{"formula": "NaPb2LaSe4", "sg": "P2/m", "xc": "r²SCAN+rVV10", "La–Se nearest-neighbor distance [Å]": 2.98, "Na–Se nearest-neighbor distance [Å]": 2.99, "Pb–Se nearest-neighbor distance [Å]": 3.07}
{"formula": "BaTiSeS2", "sg": "C2221", "xc": "r²SCAN", "Ti–S nearest-neighbor distance [Å]": 2.28, "Ti–Se nearest-neighbor distance [Å]": 2.58, "Ba–S nearest-neighbor distance [Å]": 3.41}
{"formula": "RbNpV2O8", "sg": "C2/m", "xc": "r²SCAN", "V–O nearest-neighbor distance [Å]": 1.61, "Np–O nearest-neighbor distance [Å]": 2.07, "Rb–O nearest-neighbor distance [Å]": 2.99}
{"formula": "LaAuSb2", "sg": "I4/mmm, No. 139", "xc": "r²SCAN+rVV10", "Au–Sb nearest-neighbor distance [Å]": 2.84, "Sb–Sb nearest-neighbor distance [Å]": 3.13, "La–Sb nearest-neighbor distance [Å]": 3.27}